Computed values

compound  case  method  remark  result
Al(CH$_2$CHCH$_2$)* → Al* + CH$_2$CHCH$_2$* on the Al/Ir-terminated IrAl(110) surface  -  harmonic transition-state theory on optB88-vdW//rev-vdW-DF2  the same calculation in rev-vdW-DF2 missed its lab check on barriers  lg(k$_{fwd}$/s⁻¹) at 200 °C 5.5; lg(k$_{fwd}$/s⁻¹) at 300 °C 6.7; lg(k$_{fwd}$/s⁻¹) at 400 °C 7.7; log10 of the reverse rate constant in s⁻¹ at 300 °C, per site at unit coverages 5.5
an isolated pair of neutral Mg and Tl atoms  lowest electronic state found, head-on collision, by centre-of-mass energy  scalar-relativistic Hartree-Fock  not checked against measurements; lacks spin-orbit coupling, which matters here  internuclear separation at closest approach for E = 1 eV 2.372 Å; internuclear separation at closest approach for E = 3 eV 2.061 Å; internuclear separation at closest approach for E = 10 eV 1.673 Å; internuclear separation at closest approach for E = 30 eV 1.358 Å; internuclear separation at closest approach for E = 100 eV 1.059 Å; internuclear separation at closest approach for E = 300 eV 0.807 Å